Simulation summary

Compound, Symmetry, Case, Theory, Magnetization M [μB per atom]
rhombohedral VPbO2, R-3m, uniaxial strain ε = +1% along [11-20], DFT (r2SCAN), 0.5